DFT results

* Mn2Cu5GaAs2 (I4/mmm): r2SCAN+rVV10 maximum local magnetic moment 3.84 μ_B, magnetisation μ_0M 0.00 T, magnitude of the spin polarization at the Fermi level 0.0 %, min(E_non-FM) − E_FM -118.1 meV per magnetic atom
* MgB2C2 (P-3m1): HSE06 computed minimum direct energy gap 3.94 eV, crystal density 3.18 g/cm³, decomposition energy (negative if stable) 180 meV per atom